Calculated properties

At the DFT-LDA level, Ga₂ScAsS₃ (space group Cm) shows a computed smallest direct gap of 0.804 eV.
At the SevenNet-l3i5 (machine-learned potential) level, W3Nb (space group Ama2) shows an incompressibility of 273 GPa.
At the DFT (r2SCAN) level, Rb2CuAuC4 (space group Pmmm) (at 1 GPa) (remark: without LO-TO splitting) shows a highest Γ-point phonon frequency of 2048 cm^-1.
According to PET-OMat-S (machine-learned potential), BaTaP₂ (space group R3̄m) has a minimum optical phonon frequency ω_min at the Γ point (imaginary modes negative) of 73.12 cm^-1.